Computed values

Compound  Symmetry  measured  Theory  Result
Y-Co-Ag compound Y₄CoAg₃  P4/mmm  -  r2SCAN  EFG tensor eigenvalue V_zz for Co 0.44 ×10²¹ V/m²; asymmetry parameter of the electric field gradient at Co 0.00; unsigned quadrupole coupling constant (QCC) of Co 4.47 MHz; highest NQR transition frequency for Co 0.957 MHz
Mg-Cr-Zn compound Mg₁₄CrZn  Amm2  -  r2SCAN  occupation n_3d per Cr atom 5.2; Cr 3d-band center vs. E_F (occupied states) -1.94 eV; occupation n_3d per Zn atom 10; Zn 3d-band center vs. E_F (occupied states) -7.36 eV
magnesium cadmium zinc sulfide (Mg₂CdZnS₄)  I4̄2m  -  r2SCAN  enthalpy of formation -1.26 eV atom⁻¹
cerium silver sulfide (Ce₃AgS₆)  Cmc2₁  -  r2SCAN shifted to the HSE06 gap  index of refraction along a at a wavelength of 589 nm 2.96; refractive index n_b at 589 nm 2.70; index of refraction for c-polarized light (589 nm) 3.02
Mg-Ti-Pt-Zn compound MgTiPtZn  F4̄3m  -  r2SCAN  L* value 76; CIELAB a* 4; CIELAB b* -1; CIELAB chroma C* 5
radium manganese fluoride (RaMn₂F₆)  P3̄1m  -  HSE06  size of the largest magnetic moment inside any manganese atomic sphere 4.28 μ_B
Pt-Ag compound Pt₂Ag  P3̄m1  -  r2SCAN  shear modulus G 59.9 GPa; Young's modulus 164 GPa; ν 0.37; ρ_calc 17.5 g/cc; bulk modulus (K) 206 GPa; universal anisotropy index (5G_V/G_R + K_V/K_R − 6) 1.9
Zr-Ti compound Zr₅Ti  Amm2  -  r2SCAN  EFG tensor eigenvalue V_zz for Ti 1.60 ×10²¹ V/m²; asymmetry parameter of the electric field gradient at Ti 0.08; unsigned quadrupole coupling constant (QCC) of Ti 9.56 MHz; highest NQR transition frequency for Ti 2.05 MHz
potassium lanthanum actinium telluride (K₃La₂AcTe₆)  C2/m  -  r2SCAN+rVV10  mean Bader effective charge Q_B of K 0.80 e; mean Bader effective charge Q_B of La 1.77 e; mean Bader effective charge Q_B of Ac 1.91 e; mean Bader effective charge Q_B of Te -1.31 e
A-type Tb₂O₃  -  -  r2SCAN  average volume of terbium atoms by Bader partitioning 13.9 Å^3; average volume of oxygen atoms by Bader partitioning 13.6 Å^3
barium protactinium bromide (Ba₂PaBr₈)  C2/m  -  r2SCAN+rVV10  local magnetic moment on Pa 0.97 μ_B
Rb₃Fe(PO₄)₂  C2/m  -  r2SCAN+U shifted to the HSE06 gap  long-wavelength refractive index 1.72; optical permittivity ε_opt 2.95; refractive index at 589 nm 1.76; long-wavelength refractive-index anisotropy 0.030; birefringence at 589 nm 0.034; Abbe number V_d 20
Cu-Ag-Au compound CuAgAu₄  C2/m  -  r2SCAN  L* value 84; CIELAB a* 6; CIELAB b* 17; CIELAB chroma C* 19
zinc oxide (ZnO)  P6₃mc  ZnO (hexagonal): band gap 3.2 eV (300 K, direct)  HSE06  calculated band gap 2.43 eV
Ca-Rh-Zn compound CaRhZn  Pnma  -  r2SCAN  EFG tensor eigenvalue V_zz for Zn 2.77 ×10²¹ V/m²; asymmetry parameter of the electric field gradient at Zn 0.40; unsigned quadrupole coupling constant (QCC) of Zn 8.17 MHz; highest NQR transition frequency for Zn 2.38 MHz
Na₄Mn₂(P₂O₇)F₆  P2/c  -  r2SCAN+U  elastic constant C44 15.7 GPa; elastic constant C55 35.0 GPa; elastic constant C66 24.9 GPa; elastic constant C15 -12.9 GPa; elastic constant C25 -2.3 GPa; elastic constant C35 -14.7 GPa